Calculated properties

[DFT-HSE06] ZrFe4SiGe in Cmmm: calculated band gap = 0.00 eV
[DFT-PBEsol] monoclinic Sr3Cu2Sn7 in P2/m, neutral tin vacancy (VSn) (site 3 of 4), 24-atom supercell, referenced to the pure elements (remark: doubtful): formation energy E_f = 1.15 eV
[PET-OMat-S (machine-learned potential)] cubic CsKSiH6 in F-43m: polycrystalline longitudinal sound velocity = 3.230 km/s, polycrystalline transverse sound velocity = 1.779 km/s, ΘD (elastic) = 234.6 K
[rMS-RPBEl] tetragonal VPd9Al2 in P4/mmm, indium replacing palladium (In_Pd) (site 1 of 4), 1 of 36 replaced: D(E) averaged from about 0.4 eV below to about 0.4 eV above EF = 0.633 states/eV per atom, spin polarisation of the electronic states near the Fermi level = 19.72 %, total spin magnetic moment of the cell = 4.556 μ_B, maximum local spin moment = 1.471 μ_B